Computed values

PET-MAD-S 1.6 (machine-learned potential) predicts that AsBa3Br3P2Sr3 (Cm, monoclinic) has a shear sound speed (polycrystalline) of 2.047 km s⁻¹ and a θ_D from elastic constants of 206.5 K.
GGA-PBEsol predicts that AlAsB3P3 (Pmm2, orthorhombic) has a shear sound speed (polycrystalline) of 4.998 km s⁻¹ and a θ_D from elastic constants of 684.8 K.